formula  case  method  remark  result
polar o-Hf0.5Zr0.5O2 with 6.25% of the cations replaced by Yb and 1.56% of the O sites left vacant as compensation  fully relaxed, one Hf15Zr15Yb2O63 special quasirandom structure (SQS), single-domain, x_1 along the long axis and x_3 along P, with P referenced to fluorite  r2SCAN+rVV10  not checked against measurements  piezoelectric constant d33 -2.2 pm/V; piezoelectric constant d31 -1.6 pm/V; piezoelectric constant d32 -2.6 pm/V; piezoelectric constant d15 -2.1 pm/V; piezoelectric constant d24 7.5 pm/V; piezoelectric constant d33,f of a clamped film (along c) -3.59 pm/V
polar orthorhombic (Pca21) ZrO2 with Lu on 12.5% of the cation sites and compensating vacancies on 3.12% of the O sites  stress-free, one quasi-random Zr28Lu4O62 cell, single domain, axis 1 the long one and 3 along the polarization as counted from fluorite  r2SCAN meta-GGA  not checked against measurements; uncertain, as one strain is very soft; functionals disagree widely  piezoelectric constant d33 0.2 pm/V
polar o-phase HfO2 (Pca2_1) doped with La on 6.25% of cation sites, with 1.56% of the O sites vacant for charge compensation and a further 3.12% vacant uncompensated  fully relaxed, one Hf30La2O61 special quasirandom structure (SQS), single-domain, x_1 along the long axis and x_3 along P, with P referenced to fluorite  DFT (PBEsol)  not checked against measurements; the gap is narrow, which makes responses unsure  piezoelectric constant d33 -3.2 pm/V; piezoelectric constant d31 -2.1 pm/V; piezoelectric constant d32 -2.0 pm/V; piezoelectric constant d15 -2.4 pm/V; piezoelectric constant d24 8.0 pm/V; piezoelectric constant d33,f of a clamped film (along c) -4.62 pm/V
wurtzite AlN with Ca on 16.7% of the cation sites and Hf on 16.7% of the cation sites  stress-free, one quasi-random Al32Ca8Hf8N48 cell, single domain  HSE06 hybrid DFT  the same calculation in r2SCAN+rVV10 missed its lab check  piezoelectric constant d33 13.0 pm/V; piezoelectric constant d31 -5.6 pm/V; piezoelectric constant d15 -3.7 pm/V; piezoelectric constant d33,f of a clamped film (along c) 7.22 pm/V
Fe-substituted wurtzite AlN (4.17% cation-site substitution)  stress-free, Al46Fe2N48 SQS supercell, one configuration, monodomain  HSE06 hybrid DFT  the same calculation in r2SCAN+rVV10 missed its lab check  piezoelectric constant d33 5.3 pm/V; piezoelectric constant d31 -2.2 pm/V; piezoelectric constant d15 -2.6 pm/V; piezoelectric constant d33,f of a clamped film (along c) 4.00 pm/V
polar o-Hf0.5Zr0.5O2 with 12.5% of the cations replaced by Sb and 3.12% of the O sites left vacant as compensation  fully relaxed, one Hf14Zr14Sb4O62 special quasirandom structure (SQS), single-domain, x_1 along the long axis and x_3 along P, with P referenced to fluorite  HSE06 hybrid DFT  not checked against measurements; uncertain, as one strain is very soft; functionals disagree widely  piezoelectric constant d33 -10.5 pm/V
wurtzite GaN with hafnium substituted on 12.5% of cation sites and a compensating cation-vacancy concentration of 4.17% of cation sites  stress-free, Ga40Hf6N48 SQS supercell, one configuration, monodomain  HSE06 hybrid DFT  the same calculation in r2SCAN+rVV10 missed its lab check  piezoelectric constant d33 6.3 pm/V; piezoelectric constant d31 -2.2 pm/V; piezoelectric constant d15 -2.8 pm/V; piezoelectric constant d33,f of a clamped film (along c) 4.79 pm/V
Hf0.5Zr0.5O2:(Gd,F) in the polar Pca2₁ phase, 3.12% cation-site Gd and 1.56% anion-site F  fully relaxed, one Zr16Hf15GdO63F special quasirandom structure (SQS), single-domain, x_1 along the long axis and x_3 along P, with P referenced to fluorite  r2SCAN+rVV10  not checked against measurements  piezoelectric constant d33 -2.5 pm/V; piezoelectric constant d31 -2.4 pm/V; piezoelectric constant d32 -2.4 pm/V; piezoelectric constant d15 -2.6 pm/V; piezoelectric constant d24 7.5 pm/V; piezoelectric constant d33,f of a clamped film (along c) -4.03 pm/V